Relaxed structures from a DFT study of interstitial O near the interface of Al2O3 on Si(001)

They can include metastable forms and reference structures, such as a clean host or a free molecule. Learned potentials proposed many of the starting structures, and made any amorphous part.

A periodic cell (Al54H4O94Si104, charge -1, net moment 1 μB), relaxed in r2SCAN:
256
Lattice="10.8885 0 0 0 10.8885 0 0.0498 0.3116 31.9149" pbc="T T T"
O 1.339 4.229 0.086
O 3.914 7.153 0.117
O 9.405 1.568 0.297
Si 0.128 5.29 0.512
Si 5 5.979 0.512
Si 5.948 10.425 0.491
Si 10.556 0.484 0.622
Si 8.165 2.601 0.621
Si 2.469 3.185 0.688
Si 2.913 8.3 0.749
Si 7.674 8.76 0.668
Si 1.278 6.955 1.817
Si 6.687 1.36 1.899
Si 1.329 1.545 1.925
Si 9.441 4.187 1.882
Si 6.7 6.997 1.859
Si 9.453 9.688 1.872
Si 4.009 4.366 1.96
Si 4.236 9.697 2.009
Si 2.745 0.172 3.22
Si 5.374 2.865 3.185
Si 8.107 5.612 3.175
Si 10.834 8.309 3.19
Si 8.129 0.15 3.317
Si 10.809 2.875 3.298
Si 2.62 5.67 3.308
Si 5.459 8.295 3.39
Si 6.77 4.222 4.548
Si 1.344 9.673 4.547
Si 4.042 1.546 4.616
Si 1.302 4.245 4.637
Si 9.472 6.96 4.578
Si 9.491 1.506 4.661
Si 4.029 6.963 4.672
Si 6.823 9.661 4.704
Si 10.885 0.135 5.955
Si 5.416 0.174 5.983
Si 2.678 2.887 5.986
Si 8.123 2.895 5.97
Si 5.417 5.571 5.955
Si 10.835 5.615 5.975
Si 2.677 8.345 5.983
Si 8.172 8.299 6.025
Si 1.34 1.493 7.336
Si 6.793 1.52 7.346
Si 4.071 4.226 7.326
Si 9.497 4.237 7.338
Si 6.784 6.922 7.338
Si 1.338 6.962 7.337
Si 4.058 9.682 7.338
Si 9.552 9.67 7.342
Si 2.7 0.142 8.71
Si 8.18 0.149 8.692
Si 5.426 2.887 8.698
Si 10.859 2.859 8.694
Si 2.722 5.595 8.685
Si 8.151 5.59 8.715
Si 5.429 8.308 8.69
Si 10.892 8.327 8.714
Si 4.082 1.503 10.029
Si 1.358 4.22 10.025
Si 9.524 6.972 10.047
Si 6.825 9.659 10.036
Si 9.528 1.494 10.092
Si 6.808 4.217 10.07
Si 4.095 6.931 10.067
Si 1.36 9.663 10.095
Si 5.482 0.172 11.367
Si 2.707 2.842 11.385
Si 10.894 5.607 11.37
Si 2.73 8.286 11.433
Si 8.175 8.315 11.441
Si 10.884 0.128 11.482
Si 8.142 2.851 11.45
Si 5.495 5.604 11.452
Si 4.127 4.159 12.696
Si 9.521 4.275 12.712
Si 4.159 9.675 12.679
Si 1.387 1.5 12.808
Si 6.801 1.468 12.834
Si 1.353 6.914 12.783
Si 6.88 6.952 12.854
Si 9.495 9.664 12.855
Si 2.788 5.502 14.028
Si 10.836 2.928 14.065
Si 5.514 8.421 14.115
Si 2.834 10.974 14.082
Si 5.416 2.844 14.171
Si 8.257 5.559 14.235
Si 10.857 8.255 14.178
Si 8.132 0.14 14.279
Si 4.132 6.963 15.247
Si 1.436 4.15 15.393
Si 1.405 9.66 15.381
Si 9.491 1.645 15.509
Si 6.805 4.178 15.514
Si 4.096 1.445 15.575
Si 9.602 6.908 15.693
Si 6.769 9.675 15.726
Si 0.419 0.574 16.462
Si 2.151 2.235 16.614
Si 5.676 5.896 16.627
Si 2.656 8.122 16.632
Si 0.515 5.758 16.811
Si 7.957 2.738 17.034
Si 7.994 8.09 17.038
Si 5.617 0.427 17.126
O 6.869 6.889 17.207
O 1.569 6.985 17.156
O 7.006 1.369 17.498
H 4.885 5.357 17.745
O 3.603 8.726 17.768
H 0.069 0.268 17.869
O 0.432 4.983 18.238
O 2.253 2.304 18.257
O 8.305 3.396 18.424
O 8.572 8.743 18.386
O 5.224 0.375 18.735
Al 1.092 3.61 19.34
O 1.573 10.027 19.269
Al 1.748 0.837 19.374
Al 7.126 0.895 19.42
O 5.545 7.68 19.449
Al 3.833 8.276 19.434
O 8.88 0.61 19.618
O 2.546 4.646 19.567
O 5.353 4.778 19.696
O 0.463 1.999 19.774
O 7.95 5.673 19.768
Al 1.251 6.037 19.804
Al 8.721 9.646 19.943
Al 6.268 6.171 19.957
O 10.766 7.208 20.043
O 2.342 7.468 19.971
Al 7.751 3.807 20.201
O 6.702 2.303 20.306
Al 0.943 8.77 20.349
O 6.959 10.165 20.264
O 3.05 1.012 20.55
Al 4.605 11.069 20.479
Al 3.946 4.424 20.58
Al 9.159 6.677 20.623
Al 9.898 1.607 20.698
O 0.399 4.694 20.659
O 4.378 9.371 20.722
O 10.263 9.627 20.814
O 9.246 3.207 21.003
Al 6.116 8.658 20.979
O 8.159 8.155 21.061
O 4.274 3.043 21.614
O 6.07 6.77 21.659
O 6.888 4.186 21.879
O 5.392 0.765 21.963
O 3.413 5.495 22.001
O 10.644 0.898 22.137
Al 3.008 1.893 22.094
Al 6.037 2.577 22.078
Al 10.268 4.39 22.084
O 9.078 5.747 22.128
O 1.475 9.137 22.104
O 1.681 3.071 22.369
Al 10.765 9.988 22.547
Al 4.708 6.452 22.71
O 6.341 9.18 22.736
Al 8.266 8.448 22.879
O 7.512 1.735 23.003
Al 2.161 4.654 22.984
Al 7.35 5.517 22.998
Al 6.803 10.965 23.009
O 0.683 5.562 23.084
O 10.06 8.269 23.189
O 2.242 0.857 23.284
O 4.085 7.946 23.28
Al 0.612 1.895 23.421
O 10.172 3.148 23.44
Al 2.514 8.716 23.43
O 8.468 10.192 23.38
O 5.568 5.536 23.898
O 7.672 7.12 23.869
O 5.375 2.735 23.979
Al 8.52 2.791 23.99
Al 0.093 6.971 23.993
O 8.089 4.486 24.277
Al 5.069 9.171 24.294
O 0.103 10.558 24.315
O 3.023 4.161 24.45
O 5.817 10.822 24.535
O 1.566 7.79 24.611
Al 4.809 4.217 24.689
O 3.284 9.742 24.694
Al 9.38 10.148 24.933
Al 2.126 0.346 25.027
Al 5.096 1.407 25.088
O 1.054 2.058 25.247
O 10.345 6.213 25.435
O 3.442 1.511 25.579
Al 7.443 7.569 25.56
O 8.587 2.422 25.708
Al 8.972 5.114 25.652
O 5.822 8.292 25.674
Al 2.406 3.089 25.836
O 8.733 8.732 25.783
Al 2.113 8.377 26.254
O 8.76 11.049 26.329
O 7.734 6.061 26.446
O 4.631 4.31 26.465
O 1.556 10.159 26.472
O 5.909 1.91 26.562
O 1.956 4.867 26.732
O 3.591 7.397 26.76
O 10.008 4.331 26.884
Al 7.517 1.311 26.959
Al 9.628 2.667 27.132
Al 3.601 5.673 27.125
Al 0.337 5.773 27.052
O 0.95 7.513 27.307
Al 8.313 9.644 27.425
Al 5.315 8.086 27.476
O 2.888 2.791 27.639
Al 4.898 2.818 27.719
Al 0.459 10.791 27.702
O 7.293 8.245 27.856
O 10.758 1.571 28.022
O 10.044 9.641 28.082
O 7.086 10.861 28.13
O 8.179 2.437 28.159
O 5.696 6.447 28.221
Al 7.704 6.536 28.176
O 9.577 6.775 28.443
O 4.722 9.39 28.408
Al 10.743 8.064 28.605
Al 2.016 4.168 28.668
O 4.496 1.316 28.807
O 0.612 5.181 28.808
Al 2.771 1.491 28.884
O 5.866 3.677 28.938
O 3.502 5.128 28.863
O 1.773 10.931 28.976
Al 5.549 10.736 29.071
O 8.016 5.199 29.305
Al 5.21 5.252 29.415
Al 7.671 3.48 29.502
Al 9.87 5.268 29.612
O 1.696 2.691 29.74
Al 10.892 2.128 29.797
O 9.776 3.442 29.885
O 0.563 8.548 30.065
Al 1.277 10.02 30.434
O 5.726 10.865 30.831
O 0.195 0.585 30.924
O 5.507 5.624 31.058
O 7.397 3.177 31.199
O 10.216 6.034 31.158
H 8.12 8.676 31.2
H 3.327 2.873 31.524
O 2.432 9.767 31.665

A periodic cell (Al54H4O94Si104), relaxed in r2SCAN:
256
Lattice="10.8885 0 0 0 10.8885 0 0.0498 0.3116 31.9149" pbc="T T T"
O 9.741 1.658 0.01
O 1.458 4.251 -0.003
O 4.048 7.081 0.108
Si 8.36 2.578 0.538
Si 0.231 5.299 0.496
Si 5.125 5.92 0.538
Si 6.006 10.43 0.502
Si 7.742 8.771 0.648
Si 10.72 0.436 0.746
Si 2.554 3.195 0.691
Si 3.037 8.254 0.654
Si 6.854 1.349 1.838
Si 1.376 6.973 1.776
Si 6.805 6.986 1.849
Si 9.56 4.174 1.859
Si 9.487 9.701 1.91
Si 1.43 1.583 1.998
Si 4.101 4.346 1.976
Si 4.283 9.684 1.972
Si 2.842 0.165 3.238
Si 5.506 2.846 3.153
Si 8.207 5.597 3.159
Si 0.035 8.312 3.172
Si 10.882 2.885 3.336
Si 2.699 5.674 3.293
Si 8.194 0.152 3.353
Si 5.521 8.284 3.36
Si 6.853 4.225 4.54
Si 1.413 9.68 4.549
Si 4.154 1.545 4.605
Si 1.378 4.271 4.645
Si 9.557 6.962 4.563
Si 9.557 1.514 4.686
Si 4.096 6.968 4.665
Si 6.862 9.655 4.701
Si 5.485 5.57 5.942
Si 0.065 0.134 5.961
Si 5.484 0.168 5.997
Si 2.763 2.887 5.962
Si 8.185 2.9 5.983
Si 0.017 5.627 5.981
Si 2.743 8.345 5.98
Si 8.235 8.293 6.003
Si 1.407 1.508 7.329
Si 4.128 4.236 7.321
Si 9.555 4.253 7.342
Si 6.841 6.93 7.33
Si 1.394 6.978 7.345
Si 4.106 9.691 7.346
Si 9.599 9.675 7.336
Si 6.845 1.529 7.358
Si 2.748 0.149 8.709
Si 8.232 0.151 8.69
Si 0.029 2.868 8.686
Si 5.471 2.892 8.698
Si 2.774 5.6 8.68
Si 8.202 5.597 8.711
Si 0.048 8.335 8.711
Si 5.48 8.312 8.685
Si 4.116 1.517 10.037
Si 1.401 4.237 10.03
Si 6.863 9.672 10.039
Si 9.568 1.511 10.086
Si 6.845 4.234 10.067
Si 4.132 6.945 10.067
Si 9.562 6.987 10.051
Si 1.389 9.683 10.093
Si 5.517 0.181 11.365
Si 2.741 2.853 11.387
Si 8.171 2.858 11.44
Si 0.039 5.617 11.37
Si 5.533 5.614 11.441
Si 2.756 8.299 11.419
Si 8.207 8.323 11.439
Si 0.024 0.145 11.476
Si 4.165 4.176 12.695
Si 9.536 4.29 12.709
Si 4.176 9.691 12.675
Si 1.399 1.523 12.81
Si 6.826 1.483 12.842
Si 1.377 6.937 12.781
Si 6.899 6.967 12.856
Si 9.515 9.685 12.853
Si 2.821 5.519 14.002
Si 10.836 2.939 14.061
Si 5.52 8.424 14.102
Si 2.849 10.997 14.065
Si 5.447 2.86 14.177
Si 8.266 5.566 14.229
Si 10.875 8.283 14.166
Si 8.141 0.142 14.284
Si 4.145 6.97 15.258
Si 1.443 4.191 15.356
Si 1.432 9.681 15.376
Si 9.493 1.65 15.527
Si 4.088 1.475 15.572
Si 6.827 4.188 15.551
Si 9.589 6.946 15.674
Si 6.746 9.682 15.727
Si 0.456 0.609 16.431
Si 2.154 2.293 16.592
Si 5.675 5.896 16.647
Si 2.675 8.144 16.615
Si 0.52 5.819 16.727
Si 7.957 8.089 17.017
Si 5.565 0.43 17.12
Si 7.954 2.71 17.057
O 1.571 7.027 17.167
O 6.84 6.893 17.3
O 6.943 1.379 17.53
H 4.872 5.357 17.762
O 3.606 8.721 17.793
H 0.136 0.317 17.857
O 0.441 5.04 18.162
O 2.208 2.371 18.26
O 8.513 8.744 18.377
O 8.323 3.314 18.488
O 5.164 0.384 18.768
Al 1.617 0.882 19.295
Al 1.017 3.659 19.253
O 1.533 10.056 19.278
Al 7.006 0.867 19.422
Al 3.748 8.27 19.452
O 8.772 0.585 19.584
O 2.457 4.69 19.635
O 5.442 7.612 19.605
O 0.328 2.069 19.672
Al 1.153 6.083 19.705
O 5.395 4.709 19.825
O 7.935 5.581 19.858
Al 8.65 9.596 19.92
Al 6.276 6.144 20.029
O 10.702 7.25 20.045
O 2.259 7.492 20
Al 7.676 3.755 20.156
O 6.599 2.295 20.323
Al 0.876 8.803 20.335
O 6.921 10.136 20.32
Al 4.396 0.216 20.461
O 0.146 4.765 20.495
O 2.844 1.057 20.592
Al 9.818 1.576 20.594
Al 3.891 4.443 20.584
Al 9.186 6.556 20.69
O 4.283 9.398 20.716
O 10.182 9.623 20.78
Al 6.028 8.7 20.97
O 8.129 8.064 21.071
O 9.101 3.101 21.186
O 4.134 3.045 21.65
O 6.15 6.612 21.781
O 5.263 0.727 21.924
O 10.617 0.889 21.995
O 3.452 5.532 22.006
Al 2.713 2.038 22.061
Al 5.865 2.498 22.07
O 6.955 4.045 22.059
Al 10.546 4.389 22.139
O 1.388 9.251 22.118
O 1.487 3.317 22.175
O 9.125 5.641 22.242
Al 10.603 9.995 22.496
O 6.239 9.132 22.73
Al 4.715 6.461 22.763
O 7.413 1.66 22.906
Al 8.235 8.407 22.861
Al 6.708 10.929 22.879
Al 8.36 3.119 22.972
Al 2.207 4.718 22.969
Al 7.285 5.553 23.093
O 0.751 5.657 23.052
O 10.028 8.305 23.193
O 8.399 10.194 23.174
O 4.016 7.936 23.281
Al 2.473 8.762 23.376
O 2.041 1.174 23.465
Al 0.262 1.654 23.522
O 10.12 3.115 23.479
O 7.674 7.13 23.936
O 5.34 2.716 23.972
O 5.529 5.547 23.996
Al 0.055 7.011 23.985
Al 5.035 9.195 24.234
O 8.017 4.335 24.315
O 10.679 10.893 24.259
O 2.998 4.064 24.378
O 3.306 9.907 24.489
O 5.828 10.832 24.505
O 1.513 7.892 24.591
Al 4.768 4.186 24.686
Al 9.066 10.475 24.817
Al 2.296 0.405 25.108
Al 5.149 1.417 25.108
O 10.285 6.172 25.374
O 1.049 2.099 25.542
Al 8.917 5.053 25.623
Al 7.386 7.651 25.618
O 5.707 8.285 25.624
O 8.5 9.035 25.645
O 3.493 1.604 25.704
Al 2.497 3.278 25.973
O 8.504 0.586 26.153
Al 1.982 8.405 26.264
O 7.719 6.08 26.421
O 1.537 10.202 26.386
O 4.422 4.278 26.462
O 1.906 4.969 26.527
O 5.885 2.001 26.604
O 0.321 1.807 26.809
O 3.485 7.456 26.775
O 9.928 4.261 26.857
Al 0.306 5.726 26.957
Al 3.43 5.729 27.138
Al 7.385 1.379 27.203
O 0.827 7.497 27.221
Al 8.229 9.754 27.331
Al 5.21 8.112 27.409
Al 4.755 2.829 27.744
O 7.258 8.276 27.671
Al 0.362 10.986 27.662
O 2.791 2.92 27.811
O 9.973 9.689 27.778
Al 9.838 2.829 27.914
O 8.051 2.71 28.056
Al 7.65 6.578 28.144
O 5.64 6.507 28.21
O 7.074 10.89 28.232
O 4.709 9.426 28.368
O 9.481 6.848 28.452
Al 10.627 8.159 28.456
O 10.266 1.245 28.734
O 0.605 5.241 28.718
O 4.422 1.328 28.811
O 5.69 3.756 28.946
O 3.374 5.253 28.906
O 1.752 10.94 28.886
Al 2.68 1.516 28.968
Al 1.943 4.187 29.025
Al 5.473 10.743 29.133
O 7.964 5.265 29.313
Al 5.085 5.37 29.429
Al 7.42 3.622 29.467
O 9.93 3.525 29.624
Al 9.848 5.385 29.578
O 1.59 2.638 29.904
O 0.439 8.624 29.912
Al 10.761 2.032 30.256
Al 1.36 9.951 30.348
O 5.723 10.904 30.847
O 5.573 5.558 31.05
O 0.473 0.422 31.145
O 7.584 3.126 31.105
O 10.287 6.006 31.141
H 8.214 8.707 31.18
O 2.656 9.552 31.377
H 3.411 2.868 31.526

A periodic cell (Al54H4O94Si104, charge -2), relaxed in r2SCAN:
256
Lattice="10.8885 0 0 0 10.8885 0 0.0498 0.3116 31.9149" pbc="T T T"
O 9.764 1.646 0.004
O 1.467 4.235 0.061
O 4.027 7.094 0.102
Si 6.05 10.435 0.411
Si 8.385 2.557 0.509
Si 0.251 5.287 0.536
Si 5.089 5.914 0.521
Si 7.753 8.744 0.627
Si 10.714 0.397 0.673
Si 2.577 3.173 0.705
Si 3.048 8.28 0.687
Si 6.873 1.333 1.813
Si 1.392 6.973 1.79
Si 6.8 6.965 1.827
Si 9.565 4.149 1.862
Si 9.494 9.681 1.89
Si 1.436 1.53 1.954
Si 4.098 4.345 1.996
Si 4.346 9.692 1.954
Si 5.517 2.831 3.138
Si 8.205 5.578 3.148
Si 2.861 0.143 3.213
Si 0.036 8.301 3.172
Si 8.2 0.132 3.336
Si 0.006 2.841 3.312
Si 2.701 5.67 3.311
Si 5.546 8.277 3.353
Si 6.855 4.209 4.535
Si 1.425 9.668 4.539
Si 4.156 1.531 4.59
Si 1.375 4.244 4.635
Si 9.554 6.946 4.557
Si 9.562 1.493 4.676
Si 4.106 6.968 4.663
Si 6.879 9.64 4.702
Si 5.487 5.558 5.937
Si 0.07 0.117 5.955
Si 5.484 0.152 5.988
Si 2.766 2.87 5.958
Si 8.188 2.883 5.975
Si 0.012 5.602 5.973
Si 2.744 8.334 5.98
Si 8.242 8.276 6.009
Si 1.405 1.493 7.328
Si 4.127 4.224 7.318
Si 9.547 4.237 7.343
Si 6.839 6.915 7.333
Si 1.391 6.96 7.339
Si 4.104 9.681 7.346
Si 9.605 9.661 7.338
Si 6.844 1.515 7.353
Si 2.743 0.135 8.713
Si 8.228 0.137 8.689
Si 0.022 2.851 8.686
Si 5.469 2.878 8.698
Si 2.768 5.583 8.679
Si 8.193 5.581 8.718
Si 0.047 8.316 8.715
Si 5.472 8.296 8.685
Si 4.107 1.507 10.039
Si 1.389 4.223 10.028
Si 6.854 9.658 10.036
Si 9.559 1.496 10.093
Si 6.833 4.221 10.08
Si 4.122 6.931 10.072
Si 9.553 6.973 10.056
Si 1.384 9.666 10.103
Si 5.505 0.165 11.364
Si 2.725 2.841 11.39
Si 0.029 5.602 11.374
Si 2.746 8.278 11.434
Si 8.192 8.312 11.443
Si 10.902 0.128 11.486
Si 8.165 2.847 11.453
Si 5.512 5.6 11.456
Si 4.126 4.17 12.71
Si 9.532 4.282 12.724
Si 4.167 9.677 12.682
Si 1.387 1.512 12.82
Si 6.808 1.468 12.841
Si 1.359 6.915 12.798
Si 6.883 6.958 12.865
Si 9.499 9.668 12.863
Si 2.783 5.499 14.046
Si 10.831 2.93 14.082
Si 5.505 8.412 14.119
Si 2.833 10.977 14.072
Si 5.413 2.84 14.166
Si 8.256 5.566 14.238
Si 10.85 8.255 14.181
Si 8.128 11.026 14.287
Si 4.111 6.971 15.276
Si 1.411 4.168 15.429
Si 1.399 9.668 15.373
Si 9.468 1.654 15.533
Si 6.796 4.18 15.512
Si 4.067 1.457 15.577
Si 9.573 6.931 15.716
Si 6.743 9.679 15.734
Si 0.408 0.58 16.445
Si 2.13 2.246 16.631
Si 5.657 5.88 16.63
Si 2.621 8.13 16.638
Si 0.469 5.778 16.831
Si 7.915 2.743 17.049
Si 5.575 0.43 17.115
Si 7.94 8.096 17.057
O 6.84 6.875 17.228
O 1.531 6.998 17.164
O 6.94 1.388 17.504
H 4.877 5.308 17.741
H 0.063 0.227 17.844
O 3.531 8.737 17.805
O 2.223 2.304 18.275
O 0.345 5.031 18.277
O 8.249 3.425 18.433
O 8.457 8.754 18.428
O 5.173 0.351 18.736
Al 1.006 3.632 19.332
O 1.447 10.03 19.301
Al 1.608 0.846 19.372
Al 6.994 0.905 19.449
O 5.474 7.685 19.472
Al 3.745 8.247 19.457
O 8.746 0.611 19.616
O 0.31 2.035 19.642
O 2.454 4.668 19.58
O 5.245 4.81 19.748
O 7.866 5.678 19.854
Al 1.149 6.04 19.869
Al 6.182 6.182 20.021
O 2.237 7.477 20.011
Al 8.592 9.643 19.985
O 6.545 2.374 20.23
Al 7.67 3.824 20.21
O 10.667 7.186 20.16
Al 0.83 8.789 20.409
O 6.854 10.189 20.379
Al 4.438 11.047 20.447
O 2.901 1.015 20.557
Al 9.803 1.621 20.642
Al 3.833 4.448 20.613
O 0.339 4.661 20.721
O 4.267 9.353 20.739
Al 9.062 6.67 20.751
O 10.126 9.603 20.823
O 9.153 3.21 21.016
Al 6.013 8.642 21.031
O 8.039 8.136 21.137
O 4.133 3.061 21.65
O 5.93 6.796 21.705
O 5.186 0.775 21.923
O 6.803 4.196 21.935
O 10.665 0.903 21.982
Al 5.899 2.588 21.997
O 3.294 5.506 22.041
Al 2.917 1.834 22.142
Al 10.194 4.317 22.146
O 1.331 9.2 22.156
O 8.992 5.693 22.251
O 1.561 2.98 22.453
Al 10.541 10.032 22.56
O 7.373 1.701 22.674
Al 4.577 6.484 22.759
O 6.233 9.151 22.792
Al 6.669 10.954 22.88
Al 2.067 4.583 22.997
Al 8.178 8.478 22.971
Al 7.264 5.487 23.125
O 0.587 5.491 23.162
O 9.97 8.269 23.205
O 8.393 10.262 23.239
O 3.954 7.999 23.31
O 2.266 0.768 23.386
Al 0.466 1.727 23.5
O 10.008 3.023 23.482
Al 2.395 8.812 23.468
Al 8.297 2.654 23.826
O 5.481 5.57 23.939
O 5.395 2.753 23.995
Al 10.891 6.97 23.985
O 7.639 7.127 24.001
O 10.71 10.895 24.22
Al 4.99 9.176 24.329
O 3 4.112 24.417
O 7.939 4.317 24.429
O 5.7 10.841 24.472
O 1.45 7.827 24.607
Al 4.754 4.211 24.693
O 3.192 9.693 24.887
Al 9.087 10.764 24.939
Al 5.162 1.449 25.133
O 8.102 1.478 25.141
Al 2.187 0.445 25.169
O 1.097 2.045 25.298
O 10.237 6.221 25.446
O 3.514 1.589 25.735
Al 8.883 5.108 25.676
Al 7.425 7.738 25.693
O 5.725 8.292 25.704
O 8.432 9.23 25.699
Al 2.345 3.168 25.863
Al 2.026 8.476 26.217
O 1.341 10.229 26.435
O 4.498 4.331 26.484
O 1.861 4.922 26.538
O 7.723 6.129 26.488
O 5.954 2.006 26.609
O 9.351 0.36 26.759
O 3.505 7.422 26.803
Al 7.622 1.381 26.904
O 9.92 4.244 26.852
Al 0.313 5.757 26.973
Al 3.391 5.688 27.07
O 0.895 7.501 27.265
Al 5.189 8.084 27.449
Al 8.392 9.718 27.485
Al 0.104 10.878 27.596
Al 4.773 2.813 27.665
O 2.719 2.873 27.741
O 7.372 8.276 27.761
Al 9.772 2.973 28.023
O 7.118 10.928 28.016
O 8.068 2.621 28.101
Al 7.683 6.584 28.216
O 5.716 6.547 28.315
O 10.004 9.533 28.304
O 10.775 1.587 28.43
O 4.754 9.419 28.41
O 9.555 6.785 28.549
O 4.427 1.325 28.747
O 0.59 5.153 28.738
Al 10.806 8.013 28.663
Al 2.678 1.448 28.882
O 5.659 3.735 28.943
Al 1.984 4.13 28.922
O 3.373 5.24 28.857
O 1.77 10.862 28.899
Al 5.564 10.798 28.994
O 7.992 5.187 29.319
Al 5.065 5.354 29.404
Al 7.354 3.563 29.457
Al 9.857 5.339 29.644
O 9.935 3.485 29.75
O 1.752 2.646 29.972
O 0.772 8.366 30.084
Al 0.054 2.049 30.194
Al 1.443 9.893 30.331
O 5.854 10.94 30.747
O 0.4 0.371 31.042
O 7.557 3.094 31.109
O 5.515 5.516 31.053
O 10.28 5.985 31.2
H 8.255 8.658 31.176
O 2.663 9.701 31.525
H 3.489 2.868 31.582
